formula & space group & system & theory & result \\
\hline
BaCu2O2 & I41/amd & - & r2SCAN & max. polar LO freq. 638 cm^-1 \\
BiCuSe$_{3}$Sr & P2$_{1}$/m & mobile holes (h⁺) & HSE06 with spin–orbit coupling & (PF/τ)_max (300 K) 13 ×10¹⁰ W/(m K² s); (PF/τ)_max (600 K) 17 ×10¹⁰ W/(m K² s); (PF/τ)_max (900 K) 19 ×10¹⁰ W/(m K² s) \\
A15 Mo3Ge & Pm-3n & at 300 K & r2SCAN & cubic force at classical thermal amplitudes (% of harmonic) 10; four-phonon percentage of the total scattering rate of heat-carrying phonons 4; coherences' conductivity κ$_{C}$ as a percentage of total lattice thermal conductivity 2 \\
AgBi2O4 & P4/ncc & - & r2SCAN & average on-site harmonic force constant for silver 225 N/m; average on-site harmonic force constant for bismuth 213 N/m; average on-site harmonic force constant for oxygen 143 N/m \\